Simulation summary

LaSnSe (100) (P4/nmm) (4.2 Å thick film) was studied in HSE06 hybrid DFT (remark: doubtful), where its theoretical smallest direct gap equals 0.900 eV. BeZn4S3Te2 (11-20) (R3m) (3.9 Å thick film) was studied in DFT (PBEsol), where its theoretical smallest direct gap equals 2.865 eV. Zn2TaN3 (100) (Cmc21) (14.6 Å thick film) was studied in HISS, where its theoretical smallest direct gap equals 4.230 eV. RbAu2AsS4 (100) (I222) (9.3 Å thick film) was studied in PBEsol+D3, where its theoretical smallest direct gap equals 1.301 eV. The (100) surface of Y2Te3 (Fddd) (8.6 Å film) was studied in HISS, where its theoretical smallest direct gap equals 1.791 eV. Within HSE06 hybrid DFT, K2MgGeS4 (I-42m) is found to have a theoretical smallest direct gap of 4.207 eV. The (010) surface of Pb3SnS4 (P21/m) (6.2 Å film) was studied in HSE06 hybrid DFT, where its theoretical smallest direct gap equals 1.328 eV. Within HSE06 hybrid DFT, Pb5STe4 (100) (C2/m) (12.9 Å thick film) is found to have a theoretical smallest direct gap of 1.476 eV. Within DFT (PBEsol), TiSnS3Se (110) (Imm2) (15.1 Å thick film) is found to have a theoretical smallest direct gap of 0.458 eV. Within DFT (PBEsol), calcium fluorotitanate (001) (Fm-3m) (4.1 Å thick film) is found to have a theoretical smallest direct gap of 4.677 eV. MgHfAs2 (11-20) (R-3m) (11.4 Å thick film) was studied in HISS+SOC, where its theoretical smallest direct gap equals 0.562 eV. Within optB88-vdW, a (001) film of TlCO2H (about 9 Å thick, with S for the outermost O) is found to have a theoretical smallest direct gap of 2.278 eV. Within HSE06 hybrid DFT, calcium metavanadate (C2/c) is found to have a theoretical smallest direct gap of 4.890 eV. Cs2AuBr7 (I4/mmm) was studied in sX-LDA, where its theoretical smallest direct gap equals 1.720 eV. InGa3AsSb3 (11-20) (R3m) (10.8 Å thick film) was studied in HSE06 hybrid DFT, where its theoretical smallest direct gap equals 1.058 eV. Within HISS, Be2Zn3SSe4 (I-4m2) is found to have a theoretical smallest direct gap of 3.452 eV and a hole mass (harmonic mean over directions) of 0.389 m_e. Li2BaGeO4 (I-42m) was studied in rVV10, where its theoretical smallest direct gap equals 3.868 eV. Within SG4, Y2AuP2O (110) (C2/m) (3.8 Å thick film) is found to have a theoretical smallest direct gap of 0.866 eV. The (010) surface of CuBSe2 (Pna21) (3.7 Å film) was studied in N12-SX, where its theoretical smallest direct gap equals 2.093 eV. Within HISS, TlTaSe3 (001) (Pnma) (14.7 Å thick film) is found to have a theoretical smallest direct gap of 1.247 eV. CsSnSb (010) (C2/m) (8.9 Å thick film) was studied in HISS, where its theoretical smallest direct gap equals 0.886 eV. A sheet of TiMo4S8Se2 (Cm) (1 layer) was studied in DFT-LDA (remark: doubtful: the gap is so narrow that the bands may be crossed or inverted), where its theoretical smallest direct gap equals 0.195 eV. Within rVV10, a nanosheet of PdGeSe4 (P2/m) (1L) is found to have a theoretical smallest direct gap of 0.663 eV. Within DFT-LDA, BiSb5Se6Te3 (Cm) is found to have a theoretical smallest direct gap of 0.359 eV.